{"formula": "NaSrNbVO6", "sg": "P2_1", "xc": "r2SCAN", "formation energy [eV/atom]": -2.9}